We ran r²SCAN on Cs2CuAlCl5F (P-1, #2) and found that its formation energy from the elements is -2.0 eV atom⁻¹.

We ran r2SCAN+rVV10 on the (010) surface of YTa3W2MoS12 (P2_1/m, #11) (remark: may be polar) and found that its specific surface energy is 0.9 J/m2.

We ran r2SCAN+U on TiSnO4 (Pmma, #51) and found that its shear modulus of elasticity is 54 GPa and its E-modulus is 148 GPa.

When CsIn4As3S2 (P-4m2, #115) is calculated with r2SCAN+rVV10, the ρ_calc is 5.08 g/cm3, the energy above the convex hull of competing phases is 40 meV per atom and the E_coh is 3.33 eV atom⁻¹.

We ran r²SCAN on Ta4C3 (Pm-3m, #221) and found that its shear modulus of elasticity is 148 GPa and its E-modulus is 383 GPa.

When ScRe3Al6B2 (P6/mmm) is calculated with r²SCAN, the net spin moment is 0.0 μ_B/atom.

We ran r²SCAN on the (001) surface of Ba3GeI2 (C2/m, #12) and found that its VBM depth below vacuum is 3.4 eV.

When Zr2FeAl3 (R-3m, #166) is calculated with r²SCAN, the largest site-resolved magnetic moment is 2.60 μ_B, the magnetisation μ0M is 0.19 T, the magnitude of the spin polarisation of the Fermi-level density of states is 23 % and the energy by which FM order is favored over the best competing order is 25 meV per magnetic atom.

When the (001) surface of Ti4TaN4 (I4/m) is calculated with RPBE, the hydrogen adsorption energy calculated with the RPBE functional is -0.37 eV.

We ran r²SCAN on Co3GeSi2 (P6/mmm, #191) and found that its net spin moment is 0.0 μ_B/atom.

When BaLaIrH6Te (P2/m, #10) is calculated with r²SCAN, the volume is 16 Å³ per atom.

We ran the study of adsorption in BEEF-vdW (on RPBE's structures) on the (001) surface of IrPd21Ge8Te6 (Cm, #8) and found that its standard deviation of the hydrogen adsorption energy over the BEEF-vdW ensemble is 0.30 eV, its standard deviation of the sulfur adsorption energy over the BEEF-vdW ensemble is 0.13 eV and its BEEF-vdW ensemble uncertainty in the adsorption energy difference between H and S is 0.20 eV.

When NaBa2Th2Os6Si6 (I4/mmm, #139) is calculated with r²SCAN, the ρ_calc is 9.09 g/cm3, the E_coh is 6.17 eV atom⁻¹ and the DOS at EF is 0.623 per eV per atom.

When MgCd3Te4 (P-43m, #215) is calculated with the study of doping limits (r2SCAN+rVV10, against HSE06's band edges), the depth of the n-type pinning level below the bottom of the conduction band is -0.07 eV and the p-type doping limit relative to the valence band maximum is 0.02 eV.

When AgPbRu2O7 (Imma) is calculated with r²SCAN, the formation energy from the elements is -1.0 eV atom⁻¹.

When Zr at the Al position in Al3AsSe6 (P31m, #157) is calculated with the study of a defect in HSE06 (with r2SCAN+rVV10's lattice and size correction), the HSE06 depth of the Zr donor level below the CBM is 1.41 eV, the acceptor transition level of the defect above the valence band maximum (HSE06) is 1.51 eV and the deepest defect level from the nearest band edge (HSE06) is 1.27 eV.

We ran GGA-PBEsol on Mg3Ag8Be (Amm2, #38) and found that its ρ_calc is 7.95 g/cm3 and its DOS at EF is 0.30 per eV per atom.

When Ta2CuN (P63/mmc) is calculated with r²SCAN, the net spin moment is 0.0 μ_B/atom.

We ran r²SCAN on the (0001) surface of ScTi2Tc4 (R-3m, #166) and found that its specific surface energy is 2.7 J/m2.

When an interstitial C atom in Ho3Ni6Al2 (Im-3m, #229) is calculated with r²SCAN (remark: 4f moments left out), the Eb of one added C atom is 0.39 eV, the partial atomic volume of a single added C atom is -3.4 Å3 and the Δμ_tot of the cell upon incorporation of a single C atom is 0.00 μ_B.

We ran HSE06 on AuIn7Ga8Al16O48 (P2) and found that its calculated energy gap is 2.4 eV.

We ran r²SCAN on the (101) surface of MnP-type tungsten phosphide (remark: on (101), O next to W, H to P and W) and found that its r2SCAN activation energy for dissociation of adsorbed H2O is 0.61 eV and its r2SCAN saddle-point energy for H2O dissociation is -0.16 eV.

We ran r²SCAN on Zn8Al7SbAs8S8 (R3m, #160) and found that its net spin moment is 0.0 μ_B/atom.

We ran r2SCAN+rVV10 on BaLa7As6SeS (Pmmm) and found that its shear modulus of elasticity is 41 GPa and its E-modulus is 102 GPa.